| Formula | Symmetry | System | Theory | Result |
|---|---|---|---|---|
| ordered Cd0.5Hg0.5Se | P-4m2 | -4.5% biaxial strain in the (001) plane, other dimensions held | PBE0 | calculated lowest direct bandgap 1.056 eV |
| cubic Laves phase Zn2Hf | - | +4.5% shear strain between [001] and [110] | PBEsol | average nearest-neighbor distance 2.667 Å; shortest bond length from Zn to its first coordination sphere 2.516 Å; maximum distance from Zn to its first-shell neighbors 2.597 Å |
| ordered Hf0.25Ti0.75O2 | Cmmm | on the lattice of GeTi3O8 | r²SCAN0 | calculated lowest direct bandgap 4.921 eV |
| Mg3P | Pm-3m | - | PET-OMAD-S (machine-learned potential) | mean atomic volume 19 Å^3/atom |